* MoV in Fd-3m, (110) surface plane, 4.3 Å film: DFT (r2SCAN) average nearest-neighbor distance 2.452 Å, vertical distance between the film's topmost and bottommost nuclei 2.035 Å, shortest interatomic distance 2.428 Å
* InPdSr in P-62m, (10-10) surface plane, 13.0 Å film: DFT (r2SCAN) average nearest-neighbor distance 2.924 Å, vertical distance between the film's topmost and bottommost nuclei 11.97 Å, shortest interatomic distance 2.750 Å
* AlNi8 in I4/mmm, (001) surface plane, 3.5 Å film: DFT (PBEsol) average nearest-neighbor distance 2.375 Å, vertical distance between the film's topmost and bottommost nuclei 1.934 Å, shortest interatomic distance 2.362 Å
* AuLaGe, (11-20) slab, about 9 Å thick (on the ordered crystal's own axes), with Cu for the outermost Au: DFT (PBEsol) average nearest-neighbor distance 2.631 Å, vertical height h between the lowest and highest atoms 6.755 Å, separation between a replacement atom and the closest atom in the rest of the thin film 2.354 Å
* Al2Ta3 in P4/mbm, (100) surface plane, 13.8 Å film: DFT (r2SCAN) average nearest-neighbor distance 2.600 Å, vertical distance between the film's topmost and bottommost nuclei 12.63 Å, shortest interatomic distance 2.483 Å
* Sn2Pd3Au2 in C2/m, (100) surface plane, 9.0 Å film: DFT (r2SCAN) average nearest-neighbor distance 2.676 Å, vertical distance between the film's topmost and bottommost nuclei 7.543 Å, shortest interatomic distance 2.539 Å
* InPd2La3Mg3 in P-62m, (10-10) surface plane, 13.0 Å film: DFT (r2SCAN) average nearest-neighbor distance 2.885 Å, vertical distance between the film's topmost and bottommost nuclei 12.05 Å, shortest interatomic distance 2.677 Å
* Zn5Au in P21/m, (010) surface plane, 8.0 Å film: DFT (r2SCAN) average nearest-neighbor distance 2.551 Å, vertical distance between the film's topmost and bottommost nuclei 6.487 Å, shortest interatomic distance 2.523 Å
* Ca2SrN2 in P-3m1, (11-20) surface plane, 7.9 Å film: hybrid DFT (HSE06) average nearest-neighbor distance 2.344 Å, vertical distance between the film's topmost and bottommost nuclei 6.021 Å, shortest interatomic distance 2.268 Å
* CoRu4Hf5 in P4/mmm, (101) surface plane, 9.4 Å film: DFT (r2SCAN) average nearest-neighbor distance 2.611 Å, vertical distance between the film's topmost and bottommost nuclei 8.536 Å, shortest interatomic distance 2.418 Å
* LaCsTe2 in R-3m, (11-20) surface plane, 9.4 Å film: hybrid DFT (HSE06) average nearest-neighbor distance 3.294 Å, vertical distance between the film's topmost and bottommost nuclei 7.605 Å, shortest interatomic distance 3.067 Å
* Sn4CaSe6, (100) slab, about 9 Å thick (on the ordered crystal's own axes), with S for the outermost Se: DFT (PBEsol) average nearest-neighbor distance 2.768 Å, vertical height h between the lowest and highest atoms 6.382 Å, separation between a replacement atom and the closest atom in the rest of the thin film 2.726 Å
* GaTi4C2As in P-6m2, (11-20) surface plane, 4.6 Å film: DFT (r2SCAN) average nearest-neighbor distance 2.178 Å, vertical distance between the film's topmost and bottommost nuclei 3.926 Å, shortest interatomic distance 1.995 Å
* CaO4Cl2 in Ccce, two-dimensional crystal, 1 layer: HSE06+D3 average nearest-neighbor distance 1.681 Å, vertical height h between the lowest and highest atoms 4.267 Å, cell length a 5.697 Å
* CuAuNi2 in I-4m2, (100) surface plane, 7.3 Å film: DFT (PBEsol) average nearest-neighbor distance 2.500 Å, vertical distance between the film's topmost and bottommost nuclei 5.717 Å, shortest interatomic distance 2.457 Å
* Zr2HfCN2 in I4/mmm, (100) surface plane, 9.7 Å film: DFT (r2SCAN) average nearest-neighbor distance 2.209 Å, vertical distance between the film's topmost and bottommost nuclei 8.059 Å, shortest interatomic distance 2.130 Å